crystal & space group & theory & mean atomic volume [A^3/atom] \\
\hline
tetragonal RbK3BH4 & P-4m2 & DFT (r2SCAN) & 35 \\
HfTiNb$_{2}$ & Fm-3m & DFT (r2SCAN) & 19 \\
Na$_{2}$CdSnTe$_{4}$ & I-42m & r²SCAN+rVV10 & 31 \\
K$_{2}$Lu$_{3}$O(PO$_{4}$)$_{3}$ & P6$_{3}$/m & DFT (r2SCAN) & 13 \\